According to DFT-r2SCAN, MgZnO2 (Pmc21) with Mo on 6.25% of the Zn sites (1.3×10²¹ cm⁻³) (ordered alloy, periodic array of neutral dopants, at the undoped r2SCAN lattice, second-lowest competing form, site symmetry m) (remark: not checked against measurements) has a ΔE relative to the preferred form with site symmetry 1 of 0.09 eV, a mean NN distance d_NN of Mo of 2.130 Å, a smallest first-neighbour distance around molybdenum of 2.017 Å, a largest first-shell Mo–neighbor separation of 2.222 Å, a magnitude of the Mo off-centring from the lattice site of 0.29 Å and a total spin moment per impurity of 3.93 μ_B.